DFT results

Task: estimate the r2SCAN with semicore states result for an O atom (bonded to 2 Ga and 1 Zn at 1.82 to 1.96 Å) in amorphous multicomponent oxide with In, Ga and Zn cations in a mole ratio of 1:3:2 (sample 8, generated by quenching, no defect introduced) (remark: such values missed their lab check; a learned potential made the glass).
Answer: ¹⁷O QCC (C_Q) 5.36 MHz

Q: What does DFT (PBEsol) give for the band of the antisymmetric C-H stretch of CH3 bonded to N (the lower in wavenumber of 2 such; one mode per cell) at the reacting site after the step SiMe3(NMe2) → SiMe3* + NMe2* on bare InP(110) (1.5 nm² cell) (remark: the product may have lower forms)?
A: The ω_harm is 2860 1/cm.

Task: estimate the rev-vdW-DF2//r2SCAN+rVV10 result for the reaction Ti(NMe2)4 → Ti(NMe2)3* + NMe2* (dissociative adsorption) on pristine Pt(111) surface (surface cell area 1.07 nm²) (remark: not checked against measurements; its electronic state is in doubt).
Answer: ΔE_ads before reaction (negative if bound) -2.80 eV and E_rxn at the most stable site found (product vs. separated reactants) -2.77 eV

Q: What does PBEsol ΔSCF on r2SCAN geometries give for the Si–Si complex (Si_Hf–Si_Hf) in m-hafnium oxide (charge -2, atom: O with 1 Si at 1.66 Å and 2 Hf at 2.30 to 2.39 Å, 1.7 Å from the defect) (remark: such values missed their lab check)?
A: The O 1s core-level shift relative to the same site in the perfect crystal is -0.53 eV and the O 1s BE shift referenced to the mean over O sites in the pristine host is -0.29 eV.